DFT results

compound; space group; case; theory; remark; result; lab value
orthorhombic tin dioxide; Fddd; -; PBEsol; doubtful; hole effective mass (harmonic mean over directions) 3.912 m_e; -
tetragonal SnRbBr₂I; P4/mmm; -; PBEsol; doubtful: the gap is so narrow that the bands may be inverted; hole effective mass (harmonic mean over directions) 0.046 m_e; -
TiS2; I-42d; -; PBEsol; doubtful; hole effective mass (harmonic mean over directions) 2.929 m_e; -
cubic boron antimonide; F4̄3m; -; r2SCAN; -; hole effective mass (harmonic mean over directions) 0.193 m_e; -
orthorhombic zirconium silicate; Cmmm; -; PBEsol; -; hole effective mass (harmonic mean over directions) 1.704 m_e; -
hexagonal SrLi₄CS; P6̄m2; -; LAK; -; hole effective mass (harmonic mean over directions) 0.745 m_e; -
rhombohedral Al₂GaInO₆; R3; biaxial ε∥ = +1.6%, (0001) plane; LDA; doubtful; hole effective mass (harmonic mean over directions) 2.896 m_e; -
orthorhombic SiC₃; Imm2; +3% strain along the [100] axis, no transverse cell relaxation; PBE+D3(BJ); -; hole effective mass (harmonic mean over directions) 0.542 m_e; -
rhombohedral lanthanum aluminate; R3̄c; biaxial ε∥ = +1%, (112̄0) plane; LDA; -; "hole effective mass (harmonic mean over directions) 1.383 m_e; strain energy 2.142 meV/atom; mean biaxial stress (tension positive) 3.766 GPa"; -
orthorhombic PbGeSSe; Pmc2₁; -; LAK; doubtful: it relaxed to a cell whose proportions differ from the given one's by over 8%; hole effective mass (harmonic mean over directions) 1.403 m_e; -
tetragonal ZrHfPb₂O₆; P4/mmm; -; LDA; doubtful; hole effective mass (harmonic mean over directions) 1.608 m_e; -
tetragonal zirconium oxysulfide; P4̄m2; -; BLYP; doubtful; hole effective mass (harmonic mean over directions) 4.345 m_e; -
trigonal SnZrHfS₆; P3m1; -; PBE+D3(BJ); -; hole effective mass (harmonic mean over directions) 0.687 m_e; -
tetragonal Li₃Na₂F₅; I4/mmm; biaxial ε∥ = -1.5%, (001) plane; PBE; doubtful; hole effective mass (harmonic mean over directions) 3.447 m_e; -
monoclinic Al₃ScO₆; Cm; -; optB86b-vdW; -; hole effective mass (harmonic mean over directions) 2.301 m_e; -
Ge2Sc2Te5; P-3m1; -; PBEsol; -; hole effective mass (harmonic mean over directions) 0.704 m_e; -
tetragonal Ti₂ZrBa₃O₉; P4mm; at 20 gigapascals; r2SCAN; doubtful; hole effective mass (harmonic mean over directions) 1.232 m_e; -
smithsonite (ZnCO3); R-3c; -; PBE; -; hole effective mass (harmonic mean over directions) 1.742 m_e; -
Al2PAs; R3m; -; PBE+D3(BJ); -; hole effective mass (harmonic mean over directions) 0.283 m_e; -
wurtzite MgTe; P63mc; -1.5% biaxial strain in the (0001) plane; rSCAN; -; hole effective mass (harmonic mean over directions) 0.530 m_e; -
KAlTi2O6; Amm2; on the lattice of KAlZr2O6; LDA; doubtful; hole effective mass (harmonic mean over directions) 1.900 m_e; -
YScGaN3; Imm2; -; PBEsol; -; hole effective mass (harmonic mean over directions) 0.434 m_e; -
ZnO; P63mc; -; PBE; -; hole effective mass (harmonic mean over directions) 0.372 m_e; ZnO (wurtzite, P63mc): hole mass 0.58 m_e
titanium dioxide(B); C2/m; +2.4% biaxial strain parallel to (001), zero out-of-plane strain; GFN1-xTB (tight binding); doubtful; hole effective mass (harmonic mean over directions) 3.915 m_e; unstrained TiO2 (anatase, I41/amd): hole mass 0.8 m_e